DFT results

demicheleite-(I) (bismuth sulfide iodide), -1.5% [010] uniaxial strain
functional: PBE+D3(BJ)
lowest ω_opt(Γ) (< 0 if imaginary): 26.37 cm^-1
ε∞ (isotropic average): 10.37
orientationally averaged refractive index in the long-wavelength limit: 3.220

FeNiSi4 [P4/mmm]
functional: GGA-PBEsol
bulk modulus B0: 183 GPa